First-principles data

Calculations on NbV7C8 in P3m1 with GGA-PBEsol yield a calculated E_g of 0.00 eV.
With rVV10, we obtain for C6H12O6Re2S2 in P-1 (2 GPa) a calculated E_g of 1.88 eV.
Calculations on SnTe in Pnma with HSE06 hybrid DFT yield a calculated E_g of 0.52 eV. As measured, SnTe (phase not stated) has a band gap of 0.3 eV (4.2 K, direct, band order inverted at L).
With GW (G0W0 from PBEsol), we obtain for Mg2Pb5S5Se2 in Cm a calculated E_g of 0.88 eV.